a rutile tin dioxide(001) slab (space group No. 136) (8.0 Å slab) was studied in SevenNet-0+D3(BJ) (machine-learned potential), where its surface energy equals 2.03 J/m².
a Heusler Ni₂MnIn(110) slab (8.4 Å slab) was studied in RPBE (remark: doubtful: it includes the strain energy of another functional's geometry), where its surface energy equals 1.21 J/m².
The (112̄0) surface of rhombohedral zinc tin antimonide (ZnSnSb₂) (space group No. 160) (6.7 Å slab) was studied in PBEsol, where its surface energy equals 0.52 J/m².
Within PBEsol, the (112̄0) surface of rhombohedral cesium hexafluoroniobate (CsNbF₆) (space group No. 148) (12.0 Å slab) is found to have a surface energy of 0.07 J/m².
Within SevenNet-l3i5 (machine-learned potential), the (11-20) surface of PtNi2Si6 (space group P-3m1) (5.9 Å film) is found to have a surface energy of 1.15 J/m².
a rhombohedral SnGe₄SeTe₄(112̄0) slab (space group No. 160) (4.2 Å slab) was studied in r2SCAN, where its surface energy equals 0.22 J/m².
Within vdW-DF, a monoclinic RuNiGeSi(100) slab (space group No. 4) (9.4 Å slab) (remark: doubtful: it includes the strain energy of another functional's geometry) is found to have a surface energy of 1.21 J/m².
The (10-10) surface of wurtzite ZnO (space group P63mc) (5.6 Å film) was studied in MACE-MPA-0 (machine-learned potential), where its surface energy equals 0.81 J/m².
Within MEAM (force field), a cubic aluminum nitride(110) slab (space group No. 216) (4.7 Å slab) is found to have a surface energy of 1.80 J/m².
Within PW91, a hexagonal BiPd(101̄0) slab (space group No. 194) (11.2 Å slab) (remark: doubtful: it includes the strain energy of another functional's geometry) is found to have a surface energy of 0.66 J/m².
a rock-salt calcium sulfide(001) slab (space group No. 225) (11.3 Å slab) was studied in PBE (remark: doubtful: it includes the strain energy of another functional's geometry), where its surface energy equals 0.40 J/m².
Within LDA, a wolframite-type scandium tantalate(001) slab (7.6 Å slab) is found to have a surface energy of 1.75 J/m².
a low-cristobalite gallium phosphate(110) slab (9.9 Å slab) was studied in PBE+D3 (remark: doubtful: it includes the strain energy of another functional's geometry), where its surface energy equals 0.93 J/m².
a tetragonal MgFe₂O₃(001) slab (space group No. 139) (19.3 Å slab) was studied in PBE (remark: doubtful: it includes the strain energy of another functional's geometry), where its surface energy equals 0.72 J/m².
The (100) surface of ZrNiSi2 (space group Pmn21) (3.8 Å film) was studied in MACE-MPA-0 (machine-learned potential), where its surface energy equals 1.57 J/m².
an orthorhombic PtPdSi₂(100) slab (space group No. 31) (10.6 Å slab) was studied in PBEsol, where its surface energy equals 1.66 J/m².
The (101̄0) surface of hexagonal tungsten mononitride (WN) (space group No. 186) (10.1 Å slab) was studied in PET-OMAD-S (machine-learned potential), where its surface energy equals 1.26 J/m².
The (010) surface of M-type LuTaO4 (space group C2/c) (16.3 Å film) was studied in PBE, where its surface energy equals 1.32 J/m².
Within PBE+D3, a chalcopyrite MgSnAs₂(110) slab (10.8 Å slab) (remark: doubtful: it includes the strain energy of another functional's geometry) is found to have a surface energy of 0.74 J/m².
a monoclinic ScIn₂AlN₄(010) slab (space group No. 8) (6.8 Å slab) was studied in PBE (remark: doubtful: it includes the strain energy of another functional's geometry), where its surface energy equals 1.39 J/m².
Within PET-MAD-S 1.6 (machine-learned potential), a tetragonal LaBiAl₂O₆(100) slab (space group No. 121) (5.4 Å slab) is found to have a surface energy of 1.20 J/m².
The (0001) surface of Pt2Ni (space group P-3m1) (6.5 Å film) was studied in WC (remark: doubtful: it includes the strain energy of another functional's geometry), where its surface energy equals 1.59 J/m².
Within PET-OMat-S+D3(BJ) (machine-learned potential), a trigonal Sc₂InN₃(101̄0) slab (space group No. 164) (8.4 Å slab) is found to have a surface energy of 3.19 J/m².
Within PBEsol, a trigonal HgZnSSe(112̄0) slab (space group No. 156) (6.1 Å slab) is found to have a surface energy of 0.28 J/m².
Within r2SCAN, a trigonal ZrTi₂N₃(101̄0) slab (space group No. 164) (10.6 Å slab) is found to have a surface energy of 2.66 J/m².
Within LAK, the (100) surface of HgGeSe2 (space group Pmn21) (9.8 Å film) (remark: doubtful: it includes the strain energy of another functional's geometry) is found to have a surface energy of 0.26 J/m².
Within PBEsol, an alpha-cristobalite germanium dioxide(100) slab (5.0 Å slab) is found to have a surface energy of 0.46 J/m².
Within PBE, a hexagonal Ta₂V₃Si(101̄0) slab (space group No. 194) (12.8 Å slab) is found to have a surface energy of 2.73 J/m².
an orthorhombic NbSn₂(010) slab (space group No. 70) (4.9 Å slab) was studied in PET-OMat-S (machine-learned potential), where its surface energy equals 0.99 J/m².
an orthorhombic TiRuSi(001) slab (space group No. 62) (10.9 Å slab) was studied in r2SCAN (remark: doubtful: it includes the strain energy of another functional's geometry), where its surface energy equals 2.61 J/m².
Within PBEsol, an orthorhombic NiRhCuAl(110) slab (space group No. 25) (8.6 Å slab) is found to have a surface energy of 1.63 J/m².
a trigonal TiNbCN(112̄0) slab (space group No. 156) (7.4 Å slab) was studied in vdW-DF-cx (remark: doubtful: it includes the strain energy of another functional's geometry), where its surface energy equals 3.00 J/m².